## half-Heusler TiIrSb [F-43m]
HSE results
volume: 19.0 Å³/atom